1. bare Ru(0001) slab, reaction Hf(NMe2)4 → C8H23HfN4* + H* (by C-H scission; Hf(NMe2)4 = tetrakis(dimethylamido)hafnium) at a full inhibitor layer of methanesulfonic acid (bound by MeSO3H → CH3SO3* + ½ H2; 5.7 per nm²), lateral cell area 1.57 nm², under 10 Pa of gas: transition-state theory on rev-vdW-DF2//r2SCAN+rVV10 (remark: not checked against measurements; an inhibitor lifts off the surface, over an unknown barrier; includes a rearrangement of the surface; the inhibitors move aside, over an unknown barrier; with estimated vibrations) k_B T² d ln k/dT for the reaction from the adsorbed state at 250 °C 0.61 eV, base-10 logarithm of the unimolecular rate constant from the adsorbed state in s⁻¹ at 250 °C 2.8, log10 of the reaction probability per surface collision at 250 °C -11.9
2. methyl-functionalized amorphous SiO₂ (model of SiOCH) with 2.8 Si-CH₃/nm² and 1.4 OH/nm², reaction O-H* + Ru(EtCp)(dmpd) → O-Ru(EtCp)* + Hdmpd (Ru(EtCp)(dmpd) = (2,4-dimethylpentadienyl)(ethylcyclopentadienyl)ruthenium), lateral cell area 1.45 nm², under 10 Pa of gas: transition-state theory on r2SCAN+rVV10 (remark: this method missed its lab check on sticking probabilities; one patch of a glass that a learned potential made; the saddle may be that of another motion; the slab may have a lower form) k_B T² d ln k/dT for the reaction from the adsorbed state at 250 °C 1.35 eV, log10 of the prefactor of the reaction from the adsorbed state in s⁻¹ at 250 °C 13.0, base-10 logarithm of the unimolecular rate constant from the adsorbed state in s⁻¹ at 250 °C 0.0, log10 k_r (reverse reaction, k_r in s⁻¹) at 250 °C 3.8, log10(forward TOF / s⁻¹) at 250 °C, without the back reaction -6.0
3. amorphous Al₂O₃ surface with an OH density of 7.2 nm⁻², reaction [C2H3O2]* + Mo(PhEt)2 → [C2H3O2]Mo(PhEt)* + PhEt (Mo(PhEt)2 = bis(ethylbenzene)molybdenum) at a full inhibitor layer of acetic acid (bound by AcOH + OH* → C2H3O2* + H2O; 5.4 per nm²), less one molecule per cell,, lateral cell area 1.11 nm², under 10 Pa of gas: transition-state theory on HSE06-D3(BJ)//r2SCAN+rVV10 (remark: not checked against measurements; a higher saddle may lie on the way; an unconfirmed saddle; one patch of a glass that a learned potential made; the reference layer relaxed to a lower form; the slab has a lower form; with estimated vibrations) k_B T² d ln k/dT for the reaction from the adsorbed state at 250 °C 1.63 eV, base-10 logarithm of the unimolecular rate constant from the adsorbed state in s⁻¹ at 250 °C -2.4, log10 of the reaction probability per surface collision at 250 °C -15.3
4. (0001) surface of β-Si₃N₄ with 6.0 OH and 6.0 NH groups per square nanometre, reaction O-H* + hexyne → O-(hexyne·H)* (hexyne = 3-hexyne), lateral cell area 1.50 nm², under 10 Pa of gas: transition-state theory on HSE06-D3(BJ)//r2SCAN+rVV10 (remark: r2SCAN+rVV10 missed its lab check on sticking probabilities; the slab has a lower form) k_B T² d ln k/dT for the reaction from the adsorbed state at 250 °C 1.87 eV, base-10 logarithm of the unimolecular rate constant from the adsorbed state in s⁻¹ at 250 °C -5.4, log10 k_r (reverse reaction, k_r in s⁻¹) at 250 °C -12.3, log10 of the reaction probability per surface collision at 250 °C -16.9
5. bare W(110) slab, reaction Mo(CO)6 → Mo(CO)5* + CO* at a full inhibitor layer of pyridine (bound by pyridine → C5H4N* + ½ H2; 4.7 per nm²), less one molecule per cell,, lateral cell area 1.48 nm², under 10 Pa of gas: transition-state theory on rev-vdW-DF2//r2SCAN+rVV10 (remark: not checked against measurements; from a constrained structure, not a true saddle; other bonds change too; the inhibitors move aside, over an unknown barrier; the top may be a constrained point on the way into the layer; with estimated vibrations) k_B T² d ln k/dT for the reaction from the adsorbed state at 250 °C 0.57 eV, base-10 logarithm of the unimolecular rate constant from the adsorbed state in s⁻¹ at 250 °C 4.5, log10 k_r (reverse reaction, k_r in s⁻¹) at 250 °C -4.1, log10 of the reaction probability per surface collision at 250 °C -6.1
6. amorphous HfO₂ surface with an OH density of 6.7 nm⁻², reaction [C4H10O3P]H* + Ru(EtCp)2 → [C4H10O3P]Ru(EtCp)* + EtCpH (Ru(EtCp)2 = bis(ethylcyclopentadienyl)ruthenium) at a full inhibitor layer of butylphosphonic acid (bound by BuPO3H2 + OH* → PC4H10O3* + H2O; 3.3 per nm²), lateral cell area 1.19 nm², under 10 Pa of gas: transition-state theory on optB88-vdW//r2SCAN+rVV10 (remark: not checked against measurements; from a constrained structure, not a true saddle; one patch of a glass that a learned potential made; with estimated vibrations) k_B T² d ln k/dT for the reaction from the adsorbed state at 250 °C 2.65 eV, base-10 logarithm of the unimolecular rate constant from the adsorbed state in s⁻¹ at 250 °C -13.0, log10 k_r (reverse reaction, k_r in s⁻¹) at 250 °C 3.4, log10 of the reaction probability per surface collision at 250 °C -22.1
7. clean (100)-oriented TiN surface, reaction Mo(cht)(CO)3 → C10H7MoO3* + H* (by C-H scission, on the surface's metal atoms; Mo(cht)(CO)3 = tricarbonyl(cycloheptatriene)molybdenum) at a full inhibitor layer of acetic acid (bound by AcOH → C2H3O2* + ½ H2; 5.6 per nm²), less one molecule per cell,, lateral cell area 1.78 nm², under 10 Pa of gas: transition-state theory on rev-vdW-DF2//r2SCAN+rVV10 (remark: not checked against measurements; with estimated vibrations) k_B T² d ln k/dT for the reaction from the adsorbed state at 250 °C 2.45 eV, base-10 logarithm of the unimolecular rate constant from the adsorbed state in s⁻¹ at 250 °C -10.5, log10 k_r (reverse reaction, k_r in s⁻¹) at 250 °C 12.1, log10 of the reaction probability per surface collision at 250 °C -22.3
8. bare Cu(111) slab, reaction [C2H3O2]* + HfCp2Cl2 → Cl* + [C2H3O2]Hf(C5H5)2Cl* (HfCp2Cl2 = dichlorobis(cyclopentadienyl)hafnium) at a full inhibitor layer of acetic acid (bound by AcOH → C2H3O2* + ½ H2; 6.7 per nm²), lateral cell area 1.48 nm², under 10 Pa of gas: transition-state theory on r2SCAN+rVV10 (remark: not checked against measurements; a higher saddle may lie on the way; a surface atom is drawn up, over an unknown barrier; an unconfirmed saddle; with estimated vibrations) k_B T² d ln k/dT for the reaction from the adsorbed state at 250 °C 1.30 eV, log10 of the prefactor of the reaction from the adsorbed state in s⁻¹ at 250 °C 12.6, base-10 logarithm of the unimolecular rate constant from the adsorbed state in s⁻¹ at 250 °C 0.1, log10 k_r (reverse reaction, k_r in s⁻¹) at 250 °C 10.7, log10(forward TOF / s⁻¹) at 250 °C, without the back reaction -10.5